{"formula": "Ba2CuIn4Ga3", "sg": "#115", "xc": "r2SCAN", "ΔHf [eV per atom]": -0.43}
{"formula": "V5NiIr4", "sg": "P4/mmm", "xc": "r2SCAN", "ΔHf [eV per atom]": -0.46}
{"formula": "VCrC", "sg": "#43", "xc": "r2SCAN", "ΔHf [eV per atom]": -0.27}
{"formula": "La2Sc3Si4", "sg": "#14", "xc": "r2SCAN", "ΔHf [eV per atom]": -0.84}
{"formula": "LaCu5Al7", "sg": "Imm2", "xc": "r2SCAN", "ΔHf [eV per atom]": -0.35}
{"formula": "C14H13AgBF4N5", "sg": "P-1", "xc": "r2SCAN+rVV10", "ΔHf [eV per atom]": -0.37}
{"formula": "CsCuInBr6", "sg": "#1", "xc": "r2SCAN+rVV10", "ΔHf [eV per atom]": -1.03}
{"formula": "AcNpTiO6", "sg": "#149", "xc": "r2SCAN+U", "ΔHf [eV per atom]": -3.42}
{"formula": "La2MnCo3As4", "sg": "#115", "xc": "r2SCAN", "ΔHf [eV per atom]": -0.78}
{"formula": "Cu5GeP", "sg": "#123", "xc": "r2SCAN", "ΔHf [eV per atom]": -0.02}
{"formula": "TiRh4Zn3", "sg": "#123", "xc": "r2SCAN", "ΔHf [eV per atom]": -0.68}
{"formula": "SrAg2HgBr6", "sg": "#146", "xc": "r2SCAN+rVV10", "ΔHf [eV per atom]": -1.01}
{"formula": "Hf8RhPd3", "sg": "#123", "xc": "r2SCAN", "ΔHf [eV per atom]": -0.55}
{"formula": "Sr2AmOsO6", "sg": "P21/c", "xc": "r2SCAN", "ΔHf [eV per atom]": -2.56}
{"formula": "YCu2Sb2", "sg": "#63", "xc": "r2SCAN", "ΔHf [eV per atom]": -0.53}
{"formula": "Y2ScPt3Si4", "sg": "#115", "xc": "r2SCAN", "ΔHf [eV per atom]": -1.10}